{"formula": "CH3C(C)OH on the (0001) surface of ruthenium", "xc": "rev-vdW-DF2", "shortest bond from adsorbate C to surface Ru [Å]": 2.02, "longest C-C bond length within the adsorbate [Å]": 1.49, "C-H bond length within the adsorbate [Å]": 1.10, "C-O bond length within the adsorbate [Å]": 1.34, "O-H bond length within the adsorbate [Å]": 0.99}